Calculated properties

- cyclo[CCH2CH2CHCHCH2CHCH](ads) + O(ads) → cyclo[CCCH2CH2CHCHCH2CH](ads) + OH(ads) on Rh(211): rev-vdW-DF2 (remark: this method missed its lab check) activation energy E_a (reference: reactants adsorbed separately) 1.19 eV
- elementary step CCHO* + O* → CCO* + OH* on Mo(111): rev-vdW-DF2 (remark: this method missed its lab check) activation energy E_a (reference: reactants adsorbed separately) 1.30 eV
- the reaction TiH(CH3)Cl2* + H* → Ti(CH3)Cl2* + H2* on Al-terminated γ-TiAl(110): r2SCAN+rVV10//rev-vdW-DF2 (remark: the same calculation in rev-vdW-DF2 missed its lab check; the saddle is only one stage's, and another may be higher; DFT didn't follow the whole path; the slab's lower magnetic state isn't used) activation energy E_a (reference: reactants adsorbed separately) 1.64 eV
- the reaction Ru(CH2CHCH2)2(cod)* + O* → Ru(cyclo[CCH2CH2CHCHCH2CH2CH])(CH2CHCH2)2* + OH* on Ru(0001), cod: 1,5-cyclooctadiene: RPBE//rev-vdW-DF2 activation energy E_a (reference: reactants adsorbed separately) 1.86 eV
- the reaction MoO(OH)* + H* → MoO* + H2O* on Mo/N-terminated β-Mo2N(001): optB88-vdW//rev-vdW-DF2 (remark: the same calculation in rev-vdW-DF2 missed its lab check; the program warned about an electronic state; the saddle is only one stage's, and another may be higher; DFT didn't follow the whole path) activation energy E_a (reference: reactants adsorbed separately) 2.29 eV
- surface reaction CoH(PF3)4* + H* ⟶ Co(PF3)4* + H2* on the Al/Co-terminated CoAl(110) slab: optB88-vdW//rev-vdW-DF2 (remark: the same calculation in rev-vdW-DF2 missed its lab check; only an estimate, as no saddle converged) activation energy E_a (reference: reactants adsorbed separately) 0.65 eV
- elementary step CCHCH2CHCCH2CH2CO* + O* → CCHCH2CHCCHCH2CO* + OH* on Ir(111): r2SCAN+rVV10//rev-vdW-DF2 (remark: the same calculation in rev-vdW-DF2 missed its lab check) activation energy E_a (reference: reactants adsorbed separately) 1.34 eV
- reaction Ti(CH3)CpCl2* + H* → TiCpCl2* + CH4* on Al-terminated Al3Ti(110): RPBE//rev-vdW-DF2 (remark: the barrier may be far too high, as the path may not begin at the reactant's lowest pose) activation energy E_a (reference: reactants adsorbed separately) 0.64 eV
- adsorbed Ta(C2H5)F4 + adsorbed H → adsorbed TaF4 + adsorbed C2H6 on Al-terminated Al3Ta(110): optB88-vdW//rev-vdW-DF2 (remark: the same calculation in rev-vdW-DF2 missed its lab check; a lower minimum lies just before the saddle) activation energy E_a (reference: reactants adsorbed separately) 0.47 eV
- H2* + I* → HI* + H* on Al3Sc (111), mixed Al–Sc terminated surface: optB88-vdW//rev-vdW-DF2 (remark: the same calculation in rev-vdW-DF2 missed its lab check; a lower path, on which other bonds change too, may exist) activation energy E_a (reference: reactants adsorbed separately) 1.60 eV
- surface reaction Co(CH2CHCH2)(ads) + H(ads) → Co(ads) + CH3CHCH2(ads) on Co(0001): RPBE//rev-vdW-DF2 activation energy E_a (reference: reactants adsorbed separately) 1.22 eV
- the reaction Al(CH3CH(CH2)CH3)3* + CuI* → Al(CH3CH(CH2)CH3)3I* + Cu* on Al-terminated θ-CuAl2(001): rev-vdW-DF2 (remark: this method missed its lab check; only an estimate, as no saddle converged; further bonds break past the saddle) activation energy E_a (reference: reactants adsorbed separately) 1.55 eV
- reaction between surface-bound SiN(CH3)2 and H that leaves HN(CH3)2 and Si adsorbed on an IrSi(011) surface terminated by silicon (Miller indices for b < a < c): RPBE//rev-vdW-DF2 activation energy E_a (reference: reactants adsorbed separately) 0.88 eV